Computed values

a-InGaZnO4 (low density, 5.53 g/cc), In atom (bonded to 5 O; 3.61 Å from the defect) at interstitial H (charge -1; as H on metal; nearest metals In at 1.9 Å, In at 2.0 Å, In at 3.6 Å, In at 3.7 Å and In at 3.7 Å) | HSE06 on r2SCAN geometries (remark: such values missed their lab check, which had only other elements; a learned potential made the glass; usually not the lowest form at this charge) | ¹¹⁵In NQCC (C_Q): -232 MHz
reaction MoF6* + Al* → MoF5* + AlF* on the Mo(110) surface | harmonic transition-state theory on RPBE//rev-vdW-DF2 (remark: the barrier may be too low, as DFT didn't follow the whole path) | log10 of the reverse rate coefficient in s⁻¹ per surface site at 300 °C, for unit coverages of the reacting species: -10.2